First-principles data

At the r2SCAN+SOC level, TiRh4Zn2Al [P4/mmm] shows a density of electronic states g(E) within roughly 0.4 eV on either side of the Fermi level of 0.240 states/eV per atom.
At the HSE06 level, a substitutional Sn impurity at the Al site (SnAl) in MoPd$_{6}$Al [P4/mmm, tetragonal] (1 in 4) shows a density of electronic states g(E) within roughly 0.4 eV on either side of the Fermi level of 0.320 states/eV per atom, a spin polarisation in the vicinity of the Fermi level of 48.22 % and a largest local magnetic moment (spin contribution) of 1.527 Bohr magnetons.
According to PBEsol, a neutral vacancy on the Ag sublattice (VAg) (site 5 of 6) in AuAg$_{15}$In$_{4}$ [P4/mmm, tetragonal] (40-atom cell) has a density of electronic states g(E) within roughly 0.4 eV on either side of the Fermi level of 0.306 states/eV per atom.
At the HISS level, Ti substituting for Sc (next to 3 In, 3 Sb and 2 Sc) in Sc10In3Sb3 [P-62m] (1 in 20) shows a density of electronic states g(E) within roughly 0.4 eV on either side of the Fermi level of 0.400 states/eV per atom, a spin polarisation in the vicinity of the Fermi level of 6.76 %, a total spin moment m$_{s}$ of the cell of 4.521 Bohr magnetons and a largest local magnetic moment (spin contribution) of 1.555 Bohr magnetons.